Simulation summary

r²SCAN predicts that the symmetric Σ = 67 (337) [1-10] tilt boundary in fcc rhodium (remark: a lower structure may exist) has a largest interstitial void radius, measured to the nearest nucleus of 2.08 Å. transition-state theory on rev-vdW-DF2//r2SCAN+rVV10 gives the reaction [C5HF6O2]* + Hf(NMe2)4 → NMe2* + [C5HF6O2]Hf(NMe2)3* (Hf(NMe2)4 = tetrakis(dimethylamido)hafnium) at a full inhibitor layer of hexafluoroacetylacetone (enol) (bound by Hhfac + OH* → C5HO2F6* + H2O; 2.5 per nm²) on amorphous HfO2 with 6.7 OH/nm² (supercell area 1.19 nm², p_gas = 10 Pa) (remark: not checked against measurements; from a constrained structure, not a true saddle; one patch of a glass that a learned potential made; with estimated vibrations) a log10(k/s⁻¹) from the adsorbed state at 250 °C of -27.0. r2SCAN+rVV10 gives a free-standing (10-10) film of 3 cation layers cut from wurtzite (P63mc) AlN (bare) (remark: not checked against measurements; it may have no barrier to the lower form; only metastable) an average metal–nitrogen bond distance for surface N bonded to 3 cations of 1.80 Å, an average Bader charge of 3-fold coordinated surface N of -2.33 e, an average metal–nitrogen bond distance for surface N bonded to 4 cations of 1.88 Å and an average Bader charge of 4-fold coordinated surface N of -2.43 e. PBEsol gives the band of the bend of OH bonded to Si (mixed with the Si-O stretch of OH bonded to Si; the lower in wavenumber of 2 such; 3 modes per cell) at the reacting site before the step O-H* + SiH3(NiPr2) → O-SiH3* + HNiPr2 on hydroxylated α-cristobalite SiO2(101) (single silanols, 4.9 OH/nm²) (lateral cell size 1.6 nm²) (remark: such values missed their lab check in r2SCAN+rVV10) a harmonic vibrational frequency (intensity-weighted average) of 911 cm⁻¹. r2SCAN+rVV10 gives the reaction [C6H15O3Si]* + Hf(NEtMe)4 → NEtMe* + [C6H15O3Si]Hf(NEtMe)3* (Hf(NEtMe)4 = tetrakis(ethylmethylamido)hafnium) at a full inhibitor layer of trimethoxy(propyl)silane (bound by Si(nPr)(OMe)3 → SiC6H15O3* + ½ H2; 1.9 per nm²) on clean (0001) surface of ruthenium (lateral cell area: 1.57 nm²) a reacting Hf-O distance at the transition state of 2.34 Å, a reacting Hf-N distance at the transition state of 2.80 Å and a reacting N-Ru distance at the transition state of 2.28 Å. r2SCAN+rVV10 gives a free-standing (-201) film of 4 cation layers cut from β (C2/m) Ga2O3 (indexed on a 12.2 × 3.0 × 5.8 Å cell, bare) (remark: this method missed its lab check; the film left that phase as it relaxed, and what it became depends on the search) a cation interlayer relaxation Δd_1,2 vs. bulk (counted from the surface inward, top and bottom averaged) of -26.1 % and a cation interlayer relaxation Δd_2,3 vs. bulk (counted from the surface inward, top and bottom averaged) of 12.9 %. r2SCAN+rVV10 predicts that ZrCl4 on hydroxylated α-Al2O3(0001) with 15.3 bridging OH per nm² (molecular adsorption, coverage 0.73 nm⁻²) (remark: not checked against measurements) has an E_ads (negative for stable adsorption) of -2.69 eV. transition-state theory on rev-vdW-DF2//r2SCAN+rVV10 predicts that the reaction [C5H4N]* + Mo(PhEt)2 → [C5H4N]Mo(PhEt)* + PhEt (Mo(PhEt)2 = bis(ethylbenzene)molybdenum) at a full inhibitor layer of pyridine (bound by pyridine → C5H4N* + ½ H2; 4.7 per nm²), less one molecule per cell, on bare W(110) (1.48 nm² cell, gas at 10 Pa) (remark: not checked against measurements; from a constrained structure, not a true saddle; the top may be a constrained point on the way into the layer; with estimated vibrations) has a log10(k/s⁻¹) from the adsorbed state at 250 °C of -14.2. transition-state theory with Eckart tunneling on ωB97M-V//ωB97X-D3(BJ) predicts that the gas-phase protolysis NbF5 + HCOOH → Nb(HCOO)F4 + HF (remark: this method missed its lab check on rates; overstated, as the saddle lies below the reactants) has a log10 of the ratio of reaction rate to collision rate at 100 °C in the high-pressure limit of -5.4, a log10 of the ratio of reaction rate to collision rate at 200 °C in the high-pressure limit of -5.4, a log10 of the ratio of reaction rate to collision rate at 300 °C in the high-pressure limit of -5.3 and a log10 of the ratio of reaction rate to collision rate at 400 °C in the high-pressure limit of -5.2. rev-vdW-DF2 predicts that ligand loss from Al(N(CH3)2)2Cl* to give Al(N(CH3)2)Cl* and N(CH3)2* on aluminum/iridium-terminated IrAl(110) has a d_TS(Al-N), breaking bond of 3.03 Å, a TS imaginary mode frequency with a frozen slab (absolute value) of 143 cm⁻¹, a net adsorbate charge at the transition state from Bader analysis of -0.19 e and a ZPE(TS) − ZPE(reactant state) of -0.06 eV. PBEsol predicts that N at the coincidence interface of Ru(0001) with Si-terminated 3C-SiC(111) (one solute atom per 0.76 nm², matched at 4:3 surface cells, rotated by 30°, SiC strained by 1.4% and 1.4%) (remark: not checked against measurements; an idealized interface, with no sites tried inside the SiC) has a minimum segregation energy over all sites, relative to an interstitial site in bulk Ru (negative if bound) of -1.65 eV. HSE06 at r2SCAN's lattice gives the aluminum–nitrogen complex (Al_Zn–N_O) in zinc(II) oxide (charge 0, Cs symmetry, local vibrational mode: the 2nd highest of 9) (remark: its lab check passed, but had no case like this) a mode frequency (harmonic) of 659 cm⁻¹. LAK on r2SCAN geometries gives an O atom (bonded to 1 Ga and 3 Zn; 3.79 Å from the defect) at interstitial H (charge -1; as a hydroxyl; nearest metals In at 2.5 Å, Ga at 2.5 Å, Ga at 2.6 Å, Zn at 2.6 Å and In at 3.1 Å) in low-density amorphous structure of InGaZnO4 at 5.53 grams per cubic centimetre (remark: such values missed their lab check; a learned potential made the glass; metals trap two of the electrons, and in HSE06 such forms are almost never as stable as charge +1; includes a lasting rearrangement of the glass) an electric quadrupole coupling constant C_Q of the O-17 nucleus of 1.59 MHz. r²SCAN gives Cl interstitial in amorphous In-Ga-Zn-O (In:Ga:Zn = 1:3:2) (charge -1, as a chloride ion, with Cl bonded to Ga at 2.39 Å, Zn at 2.49 Å, Zn at 2.64 Å) (remark: a learned potential made the glass) a maximum harmonic wavenumber ν̃_max of the defect atoms, host held fixed of 273 cm⁻¹ and a Bader charge of that Cl of -0.67 e. r2SCAN+rVV10 gives wurtzite GaN with 8.33% Ca and 8.33% Sn on the cation sublattice (cell and ions relaxed to zero stress, one Ga40Ca4Sn4N48 SQS cell, single ferroelectric domain) (remark: not checked against measurements) a stress-form piezoelectric constant (e33) of 1.01 C m⁻², a stress-form piezoelectric constant (e31) of -0.47 C m⁻², a stress-form piezoelectric constant (e15) of -0.36 C m⁻² and an e31,f of -0.80 C m⁻². HSE06 ΔSCF on r2SCAN+rVV10 geometries predicts that a C atom (in C3CoNO4; bonded to O and Co; one of 3 alike) of reacted Co(CO)3(NO) (inserted into a surface Si-Si bond) on H/Si(100)-(2×1) (1 ML, one H per dimer atom) (adsorbate coverage of 0.85 per nm²) (remark: not checked against measurements; other products may be lower; less sure, as electrons probably drifted into a level that the hole pulls down) has a ΔBE(C 1s) vs. C bonded to O and Co in Co(CO)3(NO)(g) of -2.06 eV. r2SCAN+rVV10 gives Fe_1 on Co(0001) (remark: this method missed its lab check on metal adatoms) an adsorption energy referenced to the isolated gas-phase atom (negative if bound) of -4.087 eV. r²SCAN gives nickel monoaluminide (Pm-3m) ((110)[001] shear at a constant hydrostatic pressure of 8 GPa, other stress components relaxed, stress and strain relative to the hydrostatic state) (remark: past the first instability in r2SCAN) a τ_true(γ = 21%) of 21.2 GPa, a τ_true(γ = 24.5%) of 21.6 GPa, a τ_true(γ = 28%) of 21.5 GPa and a τ_true(γ = 31.5%) of 20.6 GPa. r2SCAN + dilute-defect thermodynamics gives antisite aluminum on the platinum sublattice (Al_Pt) in platinum dialuminide (Fm-3m) (remark: not checked against measurements) an E_f,eff (low T, stoichiometric composition) of 1.40 eV. ωB97M-V/SMD//B3LYP-D4 gives the oxidation of the Si–H bond in SiHF2-H by peracetic acid in aqueous solution (reactants plus 3 explicit H2O, etchant conc. 1 M, multistep oxidative route) (remark: this method missed its lab check; the change with temperature is unreliable) a Gibbs free energy of activation ΔG‡ at 80 °C for the greatest climb from the reactants or any previously reached minimum of 88.9 kJ/mol and a log10 k (Eyring, per bond, k in s⁻¹, 80 °C, 1 M etchant) of -0.3. ωB97M-V//ωB97X-D3(BJ) predicts that the reaction SiO(OH)(g) + e⁻ → Si(OH)⁺(g) + O(g) + 2e⁻ (remark: not checked against measurements) has an E_th (thermochemical, 0 K) of 12.06 eV. r2SCAN+rVV10//rev-vdW-DF2 predicts that the surface reaction CH4_ads → CH3_ads + H_ads on Mo(321) with 5.4 × 10¹⁴ cm⁻² of preadsorbed C (simulation cell of 1.11 nm² in the surface plane) (remark: the same calculation in rev-vdW-DF2 missed its lab check on clean surfaces' barriers; the layer has a lower arrangement that the search missed; the surface itself rearranges; counts from the reactant's rearranged layer; it binds differently on the clean surface) has a ΔE_a,app (covered − clean), with gas-phase reference states of -0.30 eV. r2SCAN + Boltzmann transport with a constant mean free path predicts that LuRh3B2 (P6/mmm) (r2SCAN structure) (remark: this method missed its lab check; may not be converged; the bands' parts of the mean Hall coefficient nearly cancel, so unequal scattering could change even its sign; so anisotropic that a polycrystal's value can lie far from the mean) has an apparent carrier density 1/(e·abs(⟨R_H⟩)) at 295 K of 3.92 ×10²² cm⁻³ and a Hall mobility μ_H at 295 K per nanometer of mean free path of 1.27 cm²/Vs. PBEsol predicts that Na2AuSn3 (P63/mmc) (r2SCAN-optimized geometry) has an average Fermi velocity of 4.91 ×10⁵ m/s. r²SCAN predicts that the Ni vacancy on the Si-terminated (011) surface of MnP-type NiSi (unreconstructed, termination with the lowest surface energy) (remark: not checked against measurements; a lower path may exist; may not be converged with the cell's size) has a hTST prefactor for jumps across [100] of 7.9 THz and a magnitude of the imaginary mode frequency at the saddle point for the hop across [100] of 2.9 THz. a collision-limit estimate on ωB97M-V//PBE0-D3(BJ) gives the gas-phase reaction V(SiMe3)Cl3 → VCl3 + SiMe3 (remark: not checked against measurements; unsure, as CCSD(T) disagrees) a log₁₀ of the upper-bound high-pressure-limit rate coefficient in s⁻¹ at 200 °C of 0.7, a log₁₀ of the upper-bound high-pressure-limit rate coefficient in s⁻¹ at 300 °C of 3.9 and a log₁₀ of the upper-bound high-pressure-limit rate coefficient in s⁻¹ at 400 °C of 6.1. r2SCAN-D4/SMD//B3LYP-D4 gives aqueous Ga-As scission with H3PO4 as the etching species (Ga(OH)2(H2O)-AsH2 cluster for GaAs) (plus 4 explicit H2O, etchant conc. 1 M, route beginning with attachment of the incoming group to the metal) (remark: this method missed its lab check; the metal has fewer neighbors than in many solids, so may react far more easily than its film; the metal may hold too few waters; ωB97M-V's barriers on metals are below measured ones) a Gibbs free energy of activation ΔG‡ at 25 °C for the greatest climb from the reactants or any previously reached minimum of 67.6 kJ/mol and a log10 k (Eyring, per bond, k in s⁻¹, 25 °C, 1 M etchant) of 0.9. PBEsol gives wurtzite AlN with 16.7% Mg and 16.7% Ge on the cation sublattice (0 GPa, Al32Mg8Ge8N48 quasirandom supercell, single configuration) a static k value perpendicular to the c-axis at fixed strain of 8.83 and a static dielectric constant parallel to c at constant strain, ε_∥^S of 10.17. transition-state theory with Eckart tunneling on PBE0-D3(BJ)//ωB97X-D3(BJ) gives the gas-phase ligand exchange Cu(iPr-amd) + Al(CH3)2Cl → CuCl + Al(iPr-amd)(CH3)2 (iPr-amd: N,N'-diisopropylacetamidinate) (remark: not checked against measurements; in ωB97M-V at 300 °C it's limited by collisions, so only an upper bound; overstated, as the saddle lies below the reactants; the pair may be trapped as a complex) a decadic logarithm of the reaction rate constant in cm³ per molecule per second at 100 °C in the high-pressure limit of -9.6, a decadic logarithm of the reaction rate constant in cm³ per molecule per second at 200 °C in the high-pressure limit of -9.5, a decadic logarithm of the reaction rate constant in cm³ per molecule per second at 300 °C in the high-pressure limit of -9.5 and a decadic logarithm of the reaction rate constant in cm³ per molecule per second at 400 °C in the high-pressure limit of -9.4. PBEsol + Landauer transport gives the C-decorated interface (11.4 C/nm²) between two Si-terminated fluorite CoSi2(111) crystals (bottom-up layer sequence, 0° between close-packed rows, leads aligned with one another) (remark: the same calculation in r2SCAN missed its lab check on sharp joins of pure metals; an idealized interface; a lower structure may exist) an AR of 2.65 fΩ m², a mean electron reflection probability of 68.9 % and a Landauer conductance divided by cross-sectional area of 0.2602 ×10¹⁵ S/m². r2SCAN+rVV10 predicts that wurtzite AlN with 4.17% Be and 4.17% Si on the cation sublattice (0 GPa, Al44Be2Si2N48 quasirandom supercell, single configuration) has a cell volume per cation of 20.42 Å^3, a c/a of 1.603 and a ⟨u⟩ of 0.3814. ωB97M-V/SMD//B3LYP-D4 predicts that the intermediate in the aqueous cleavage of the Si-N bond of Si(NH2)2(OH)-NHSiH3 (a cluster model of silicon nitride) by OH⁻ (1 further explicit water, etchant at 1 mol/L, associative path; at this point: adduct) has a Wiberg bond index of the Si–N bond to the leaving group of 0.71, an IAO charge on the central Si atom of 1.74 e and an IAO charge on the leaving N of -1.18 e.